Computed values

With r2SCAN+rVV10, we obtain for a slab model of the tetragonal ZrO₂ (110) surface (P42/nmc, free-standing, 6 cation layers) (hkl for a 3.6 × 3.6 × 5.2 Å cell, 2×1 in-plane cell, bare, symmetry enforced) (remark: not checked against measurements; keeps its phase only while its symmetry is held) an excess energy over the most stable geometry identified for the same slab of 132 meV per cation.
With r2SCAN+rVV10, we obtain for a slab model of the tetragonal Hf₀.₅Zr₀.₅O₂ (101) surface (P42/nmc, free-standing, 5 cation layers) (orientation given in the axes of a 3.6 × 3.6 × 5.2 Å cell, Hf planes alternating with Zr planes, 4 HF per surface, in-plane cell area 45 Å²) (remark: not checked against measurements; it may have no barrier to the lower form; only metastable) an excess energy over the most stable geometry identified for the same slab of 5 meV per cation.